First-principles data

Au2HgSnSeTe3 (space group Cm) / HSE06 / heat of formation -0.18 eV/atom
LuRu3B (space group No. 221) / HSE06 / heat of formation -0.43 eV/atom
Ti2SSeTe2 (space group No. 156) / HSE06 (remark: doubtful: it includes the strain energy of another functional's geometry) / heat of formation -1.10 eV/atom
ordered Sn0.25Si0.75O2 (space group No. 143) / MACE-MPA-0+D3(BJ) (machine-learned potential) / heat of formation -2.58 eV/atom
Nb5V (space group No. 65) / HSE06 / heat of formation 0.04 eV/atom
Pb2Si (space group P3m1) / MS0 / heat of formation 0.44 eV/atom
Hf2PdNi3Al2 (space group No. 115) / HSE06 / heat of formation -0.70 eV/atom
CaCd2Zn2S5 (space group No. 160) / r²SCAN / heat of formation -1.09 eV/atom
NaAgS (space group F-43m) / RPA@r2SCAN / heat of formation -0.74 eV/atom
Ir3Pd3Ge2Si (space group No. 38) / MACE-MPA-0 (machine-learned potential) / heat of formation -0.32 eV/atom
Cd2Be2SSe3 (space group No. 38) / r2SCAN+D3(BJ) (remark: doubtful: it includes the strain energy of another functional's geometry) / heat of formation -0.79 eV/atom
Y2IrCuC (space group No. 123) / MS0 / heat of formation -0.45 eV/atom
TaNbCu3In3 (space group No. 99) / r²SCAN / heat of formation 0.18 eV/atom
Pb5SSe3Te (space group No. 107) / HSE06 / heat of formation -0.55 eV/atom
HgPb2Br4 (space group C2/m) / rev-vdW-DF2 / heat of formation -0.98 eV/atom
InB3N3As (space group No. 160) / r²SCAN / heat of formation -0.05 eV/atom